First-principles data

low quartz (silica), hydrogen–carbon defect pair (H_i–C_O), charge 0, spin 1/2, about C1 symmetry, nucleus: O with 2 Si at 1.60 to 1.62 Å, 2.75 Å from the atom with the most spin; r2SCAN on HSE06 geometries (remark: in a test radical the isotropic part was over 25% off the all-electron value); isotropic ¹⁷O HFCC -12.3 MHz; b(¹⁷O) in A∥ = a + 2b -3.70 MHz
monoclinic HfO2 (P21/c), Sc on Hf's site, charge 0, spin 1/2, about C1 symmetry, nucleus: O with 3 Hf at 2.03 to 2.16 Å, 2.77 Å from the atom with the most spin; PBEsol on HSE06 geometries (remark: a lower, rearranged state exists); isotropic ¹⁷O HFCC -4.85 MHz; b(¹⁷O) in A∥ = a + 2b -11.7 MHz; ¹⁷O quadrupolar coupling constant C_Q -1.20 MHz; N↑ − N↓ in the atom's Voronoi cell 0.074 electrons
m-zirconium dioxide, iron substitutional on zirconium, charge +2, spin 3, about C1 symmetry, nucleus: O with 1 Fe at 1.85 Å and 2 Zr at 2.11 Å, 1.85 Å from the atom with the most spin; HSE06 hybrid DFT; isotropic ¹⁷O HFCC -2.25 MHz; b(¹⁷O) in A∥ = a + 2b 3.07 MHz; ¹⁷O quadrupolar coupling constant C_Q -5.32 MHz; EFG asymmetry parameter η 0.11; N↑ − N↓ in the atom's Voronoi cell -0.006 electrons; s-projected spin magnetization within the atom's PAW sphere 0.001 electrons
rutile titanium dioxide, titanium–oxygen divacancy (V_Ti–V_O), charge -1, spin 1/2, about C1 symmetry, nucleus: O with 3 Ti at 1.95 to 1.98 Å, 2.45 Å from the atom with the most spin; PBEsol on HSE06 geometries (remark: this charge is never the stable one); isotropic ¹⁷O HFCC -16.9 MHz; b(¹⁷O) in A∥ = a + 2b -25.7 MHz; ¹⁷O quadrupolar coupling constant C_Q 1.59 MHz; N↑ − N↓ in the atom's Voronoi cell 0.164 electrons
theta-aluminum oxide (C2/m, No. 12), oxygen vacancy, charge -1, spin 1/2, on the O site with 3 Al at a mean 1.79 Å, about Cs symmetry, nucleus: O with 3 Al at 1.75 to 1.87 Å, 5.73 Å from the atom with the most spin; PBEsol on HSE06 geometries; isotropic ¹⁷O HFCC -4.25 MHz; b(¹⁷O) in A∥ = a + 2b -1.69 MHz; ¹⁷O quadrupolar coupling constant C_Q 3.06 MHz; N↑ − N↓ in the atom's Voronoi cell 0.021 electrons
tetragonal STO (I4/mcm, No. 140), aluminum substitutional on titanium, charge 0, spin 1/2, about C1 symmetry, nucleus: O with 1 Al at 1.90 Å, 1 Ti at 1.96 Å and 4 Sr at 2.75 to 2.78 Å, 2.61 Å from the atom with the most spin; DD-PBE0 on HSE06 geometries (remark: this charge is never the stable one; some of the distortion may be the host's own); isotropic ¹⁷O HFCC -12.3 MHz; b(¹⁷O) in A∥ = a + 2b -18.5 MHz; N↑ − N↓ in the atom's Voronoi cell 0.112 electrons
InGaZnO4 (IGZO) (P2/m, No. 10), vacancy–aluminum defect pair (V_Zn–Al_Zn), Ga and Zn ordered in rows, charge 0, spin 1/2, about C1 symmetry, nucleus: O with 2 Ga at 1.87 to 2.17 Å and 2 Zn at 2.04 Å, 2.49 Å from the atom with the most spin; HSE06 hybrid DFT (remark: this charge is never the stable one); isotropic ¹⁷O HFCC -15.8 MHz; b(¹⁷O) in A∥ = a + 2b -17.3 MHz; ¹⁷O quadrupolar coupling constant C_Q -3.22 MHz; EFG asymmetry parameter η 0.31; N↑ − N↓ in the atom's Voronoi cell 0.096 electrons; s-projected spin magnetization within the atom's PAW sphere 0.003 electrons
tetragonal rutile tin dioxide, nitrogen substitutional on oxygen, charge +3, spin 1, about C1 symmetry, nucleus: O with 3 Sn at 2.06 to 2.15 Å, 2.7 Å from the atom with the most spin; DD-PBE0 on HSE06 geometries (remark: this charge is never the stable one); isotropic ¹⁷O HFCC -8.76 MHz; b(¹⁷O) in A∥ = a + 2b -4.41 MHz; ¹⁷O quadrupolar coupling constant C_Q 6.76 MHz; N↑ − N↓ in the atom's Voronoi cell 0.051 electrons
ordered Hf0.5Zr0.5O2 (Pc, No. 7), copper substitutional on hafnium, polar orthorhombic phase, Hf and Zr in alternate (001) planes, charge +2, spin 3/2, about C1 symmetry, nucleus: O with 1 Zr at 2.22 Å, 1 Hf at 2.25 Å and 1 O at 2.50 Å, with the most spin; PBEsol on HSE06 geometries (remark: a lower, rearranged state exists); isotropic ¹⁷O HFCC -11.4 MHz; b(¹⁷O) in A∥ = a + 2b -34.1 MHz; ¹⁷O quadrupolar coupling constant C_Q -11.7 MHz; N↑ − N↓ in the atom's Voronoi cell 0.794 electrons
Si2N2O (disilicon dinitride oxide) (Cmc21, No. 36), silicon vacancy, charge -1, spin 1/2, about C1 symmetry, nucleus: O with 2 Si at 1.63 Å, 2.59 Å from the atom with the most spin; r2SCAN on HSE06 geometries (remark: this charge is never the stable one; in a test radical the isotropic part was over 25% off the all-electron value); isotropic ¹⁷O HFCC -11.2 MHz; b(¹⁷O) in A∥ = a + 2b -9.42 MHz
hexagonal lanthana (P-3m1, No. 164), oxygen vacancy, charge -1, spin 1/2, on the O site with 6 La at a mean 2.73 Å, about C3v symmetry, nucleus: O with 4 La at 2.31 to 2.40 Å, 2.37 Å from the atom with the most spin, mean of 3 alike; HSE06 hybrid DFT (remark: this charge is never the stable one; the defect's images may have set the spin's place); isotropic ¹⁷O HFCC -1.17 MHz; b(¹⁷O) in A∥ = a + 2b -3.12 MHz; ¹⁷O quadrupolar coupling constant C_Q 0.98 MHz; EFG asymmetry parameter η 0.57; N↑ − N↓ in the atom's Voronoi cell 0.062 electrons; net p-electron spin within the atom's projector augmented-wave sphere 0.011 electrons
diamond cubic Si (Fd-3m), vacancy of Si next to interstitial O, charge -1, spin 1/2, about C2v symmetry, nucleus: O with 2 Si at 1.68 Å, part of the defect, 3.05 Å from the atom with the most spin; r2SCAN on HSE06 geometries (remark: in a test radical the isotropic part was over 25% off the all-electron value); isotropic ¹⁷O HFCC 4.29 MHz; b(¹⁷O) in A∥ = a + 2b -1.07 MHz
bixbyite indium(III) oxide (Ia-3, No. 206), interstitial oxygen, charge +1, spin 1/2, about C1 symmetry, nucleus: O with 1 O at 1.32 Å and 2 In at 2.18 to 2.32 Å, part of the defect and with the most spin; r2SCAN on HSE06 geometries (remark: in a test radical the isotropic part was over 25% off the all-electron value); isotropic ¹⁷O HFCC -71.0 MHz; b(¹⁷O) in A∥ = a + 2b -90.9 MHz
zircon-type hafnium silicate, hydrogen in an interstitial position, charge 0, spin 1/2, about C2 symmetry, nucleus: O with 1 Si at 1.64 Å and 2 Hf at 2.12 to 2.29 Å, 1.92 Å from the atom with the most spin, mean of 2 alike; DD-PBE0 on HSE06 geometries (remark: this charge is never the stable one); isotropic ¹⁷O HFCC -53.6 MHz; b(¹⁷O) in A∥ = a + 2b -19.9 MHz; ¹⁷O quadrupolar coupling constant C_Q -2.70 MHz; N↑ − N↓ in the atom's Voronoi cell 0.111 electrons
4H-silicon carbide (P63mc, No. 186), oxygen–oxygen defect pair (O_i–O_i), 4H polytype, charge -1, spin 1/2, about C1 symmetry, nucleus: O with 1 C at 1.42 Å and 2 Si at 1.63 to 2.10 Å, part of the defect, 3.0 Å from the atom with the most spin; r2SCAN on HSE06 geometries (remark: this charge is never the stable one; in a test radical the isotropic part was over 25% off the all-electron value); isotropic ¹⁷O HFCC 1.51 MHz; b(¹⁷O) in A∥ = a + 2b -0.46 MHz
beta-gallium(III) oxide (C2/m, No. 12), oxygen–silicon defect pair (O_i–Si_Ga), charge 0, spin 1/2, on the Ga site with 4 O at a mean 1.84 Å, about C1 symmetry, nucleus: O with 3 Ga at 1.81 to 1.94 Å, 4.43 Å from the atom with the most spin; PBEsol on HSE06 geometries (remark: this charge is never the stable one); isotropic ¹⁷O HFCC -14.4 MHz; b(¹⁷O) in A∥ = a + 2b -4.43 MHz; ¹⁷O quadrupolar coupling constant C_Q 6.30 MHz; N↑ − N↓ in the atom's Voronoi cell 0.027 electrons
wurtzite zinc oxide (P63mc, No. 186), gold substitutional on zinc, charge 0, spin 1/2, about Cs symmetry, nucleus: O with 3 Zn at 1.97 to 1.98 Å and 1 Au at 2.25 Å, 2.25 Å from the atom with the most spin; HSE06 hybrid DFT; isotropic ¹⁷O HFCC -74.7 MHz; b(¹⁷O) in A∥ = a + 2b -36.9 MHz; ¹⁷O quadrupolar coupling constant C_Q -4.08 MHz; EFG asymmetry parameter η 0.17; N↑ − N↓ in the atom's Voronoi cell 0.220 electrons; s-projected spin magnetization within the atom's PAW sphere 0.010 electrons
rock-salt magnesium oxide, vacancy–nitrogen defect pair (V_Mg–N_O), charge -2, spin 1/2, about C4v symmetry, nucleus: O with 6 Mg at 2.09 to 2.18 Å, 2.96 Å from the atom with the most spin, mean of 4 alike; DD-PBE0 on HSE06 geometries; isotropic ¹⁷O HFCC -5.33 MHz; b(¹⁷O) in A∥ = a + 2b -2.52 MHz; ¹⁷O quadrupolar coupling constant C_Q -0.12 MHz; N↑ − N↓ in the atom's Voronoi cell 0.013 electrons